Computed values

r2SCAN+rVV10 predicts that the 237Np Mössbauer spectrum of Tl2NpGeS4 [P2/m] has a Np isomer shift relative to NpAl2 of -3 mm/s.

DFT (r2SCAN) predicts that the 237Np Mössbauer effect in rubidium neptunium fluoride (Rb5Np2F12) [No. 2] has a Np isomer shift relative to NpAl2 of 15 mm/s.

DFT (r2SCAN) predicts that the 237Np Mössbauer effect in lanthanum neptunium fluoride (LaNpF6) [No. 38] has a Np isomer shift relative to NpAl2 of 39 mm/s.

DFT (r2SCAN) gives the 237Np Mössbauer spectrum of Rb2Np(PO4)2 [P-3] a Np isomer shift relative to NpAl2 of -7 mm/s.

DFT (r2SCAN) gives the 237Np Mössbauer effect in potassium iron neptunium nitride (KFeNpN3) [No. 2] a Np isomer shift relative to NpAl2 of -24 mm/s.

DFT (r2SCAN) predicts that the 237Np Mössbauer effect in sodium uranium neptunium nitride (Na3UNp2N6) [No. 12] has a Np isomer shift relative to NpAl2 of -18 mm/s.

r2SCAN+rVV10 predicts that the 237Np Mössbauer effect in potassium cerium neptunium sulfide (K2CeNp2S6) [No. 12] has a Np isomer shift relative to NpAl2 of 14 mm/s.

DFT (r2SCAN) gives the 237Np Mössbauer spectrum of LaAc2NpO8 [P2/m] a Np isomer shift relative to NpAl2 of -70 mm/s, a Np quadrupole interaction eQV_zz of 125.90 mm/s, a principal EFG component Vzz at the Np site of 64.3 ×10²¹ V/m² and a ηQ(Np) of 0.36.